Simulation summary

inverse spinel nickel manganite (Imma), neutral oxygen vacancy (VO) (next to 2 Mn and 2 Ni), cell size N_atoms = 28; r2SCAN meta-GGA; calculated widest gap in the density of states around E_F: 0.453 eV; calculated energy separation between the highest filled and lowest empty states: 0.453 eV
monoclinic Na10CuAgAs4 (P2/m); MN12-L; effective mass of electrons: 0.76 m0
orthorhombic GaAlSb2 (Pca21), tin substituting for gallium (SnGa), substituted fraction x = 1/8; r2SCAN meta-GGA; lattice parameter a: 7.565 Å; b lattice parameter: 7.567 Å; unit-cell edge length c: 7.567 Å; lattice volume change on a per-atom basis: 1.162 %
tetragonal Nb5Cr4Fe (P4/mmm), (110) facet, 6.5 Å thick layer; DFT (PBEsol); work function φ: 4.60 eV
SrCuBiSe3 (P21/m), (010) surface, 6.1 Å film; HSE06 hybrid DFT; surface energy per unit area: 0.57 J m-2
orthorhombic Nb2VGe6 (C222); WC; near-Fermi-level density of states (DOS, window half-width ≈ 0.4 eV): 0.418 states/eV per atom
HfNi2Si2 (I4/mmm), K substituting for Hf, 1 in 5; HSEsol; near-Fermi-level density of states (DOS, window half-width ≈ 0.4 eV): 0.364 states/eV per atom
EuFe4P12 (Im-3), Co substituting for Fe, 1 in 8; OFR2 (remark: doubtful: it includes the strain energy of another functional's geometry); substitution energy E_sub: -0.64 eV